compound, case, theory, remark, "segregation energy E_seg (zero: solute substituting in bulk IrAl, negative: bound) [eV]"
Zn_Ir at the Σ5 (310)[001] STGB of CsCl-type IrAl, "solute on the Ir site 2.1 Å away from the interface plane, boundary area of 0.85 nm² per solute atom", r2SCAN, not checked against measurements, -0.23